First-principles data

| Compound | Space group | Case | Method | Remark | Result | measured |
|---|---|---|---|---|---|---|
| LaCu₄In | F4̄3m | - | r²SCAN | - | heat of formation -0.23 eV/atom | - |
| LiZn₂AlSe₄ | I4̄2m | - | r²SCAN | - | heat of formation -1.05 eV/atom | - |
| Sr₂TeBr₂ | R3̄m | uniaxial [0001] strain of +1.5% | LDA | - | lowest optical phonon frequency at Γ (imaginary shown as negative) 55.35 cm-1 | - |
| Ti3MoC2As2 | P3m1 | - | PET-OMat-S (machine-learned potential) | - | mean atomic volume 13.3 Å3/atom | - |
| Sr₂Ru₄Ge₂AsP | Amm2 | +2% biaxial (100) strain at constant perpendicular cell length | AM05 | doubtful | density of states N(E) averaged over approximately EF ± 0.2 eV 0.446 states/eV per atom | - |
| Sn3Pt2S8Se2 | P3m1 | -1.5% uniaxial strain along [11-20], other dimensions held | HSE06+D3(BJ) | - | computed E_gap 0.92 eV | - |
| Ca₂PtAu | P4/mmm | - | TM | doubtful | density of states N(E) averaged over approximately EF ± 0.2 eV 0.403 states/eV per atom | - |
| tetragonal TaNi₃ | - | (100)-plane biaxial strain: +1.2% | HSE06 | - | lowest optical phonon frequency at Γ (imaginary shown as negative) 156.6 cm-1 | - |
| α-Ti | P6₃/mmc | +1% [112̄0] uniaxial strain, lateral dimensions fixed | GGA-PBEsol | - | lowest optical phonon frequency at Γ (imaginary shown as negative) 128.6 cm-1 | - |
| AlGaSe₄ | P1 | - | LDA | - | mean atomic volume 24.6 Å3/atom | - |
| ScGa₂AlN₄ | P4̄2m | (100)-plane biaxial strain: -2.4% | GGA-PBEsol | - | mean atomic volume 11.6 Å3/atom | - |
| La₃Y₃Bi₃Te₂Se | Cm | at a pressure of 3 GPa | r²SCAN | - | lattice parameter along the a axis 7.688 Å; lattice parameter b 13.27 Å; lattice parameter c 7.633 Å; crystallographic density Dx 7.447 g/cm3; mean NN distance 3.040 Å; shortest Te–X distance (X in the first shell) 3.082 Å | - |
| ZnGeAs₂ | R3m | - | r2SCAN+rVV10 | - | computed E_gap 0.00 eV | ZnGeAs2 (chalcopyrite, I-42d): band gap 1.15 eV (at Γ) |
| SrSnP | P4/nmm | - | RPA@r2SCAN | doubtful: it includes the strain energy of another functional's geometry | heat of formation -0.84 eV/atom | - |
| YNiRh | P6̄m2 | - | MACE-MPA-0 (machine-learned potential) | - | heat of formation -0.52 eV/atom | - |
| Cs3Rb5S4 | Pm | - | GGA-PBEsol | - | bulk elastic modulus 15 GPa | - |